Computed values

CsPbBiCl6 (#149) was studied in HSE06, where its computed band gap equals 4.46 eV.
Within MS0, Ir2CuAl (Fm-3m) is found to have a computed band gap of 0.00 eV.
Within HSE12, LaPtSbO6 (#149) (biaxially strained by -0.8% in the (0001) plane) is found to have a computed band gap of 4.74 eV.
Within HSE06, CdZn3Se3Te (#160) is found to have a computed band gap of 1.43 eV.
Within PBEsol, Hf2Mo3Pt (#166) is found to have a computed band gap of 0.00 eV.
Within HSE06, LuPd (#63) (lattice fixed to that of YPd) is found to have a computed band gap of 0.00 eV.
FeCo5 (#189) was studied in PBEsol+DMFT, where its computed band gap equals 0.00 eV.
La3AsPSe (#15) was studied in optB88-vdW, where its computed band gap equals 0.00 eV.
CaCdSi (F-43m) was studied in HSE12s, where its computed band gap equals 0.90 eV.
Mg3Y6AlIn2 (Immm) was studied in HSEsol, where its computed band gap equals 0.00 eV.
In3Al2P4Sb (#160) (biaxially strained by +4.5% in the (0001) plane) was studied in HSE06, where its computed band gap equals 0.30 eV.
W6PtAg (Pm-3) (on the lattice of Nb6PtAg) was studied in mBEEF, where its computed band gap equals 0.00 eV.
Within r2SCAN+rVV10, BeHg3TeS3 (#160) (-1.6% strain applied along the [1-100] axis) is found to have a computed band gap of 0.65 eV.
SrCu2 (I41/amd) was studied in HSE06, where its computed band gap equals 0.00 eV.
ZnPdP (#216) was studied in HSE12s, where its computed band gap equals 0.00 eV.
Within r2SCAN, CaAu2Sn2 (#11) is found to have a computed band gap of 0.00 eV.